compound & case & method & remark & scavenging energy of this site's O into the electrode onto an inner N site, the displaced N moving towards or into the interface (negative if favorable) [eV] \\
\hline
O vacancy in a TiN(001)/amorphous Al2O3/TiN(001) stack & distance to the outermost electrode plane 5.4 Å, interface 1, in am-Al2O3, coordination 3 Al, sheet density 8.6×10¹³ cm⁻² & LAK & one site in one model; includes a wider rearrangement of the stack; a lone defect's would differ; not checked against measurements & 4.85 \\